Computed values

According to HISS, Zr2CaSeO8 (Cmmm, No. 65) (in the unit cell of CaZr2TeO8) has a computed VBM–CBM gap of 3.64 eV.

At the HISS level, SnAgSb2 (Cmmm, No. 65) shows a computed VBM–CBM gap of 0.00 eV.

At the HSE06 level, Mo3SSe2Te3 (P3m1) shows a computed VBM–CBM gap of 0.00 eV.

According to WC, Hg5CdS2Se4 (P1, No. 1) ((001) plane strained biaxially by +1%) has a computed VBM–CBM gap of 0.00 eV.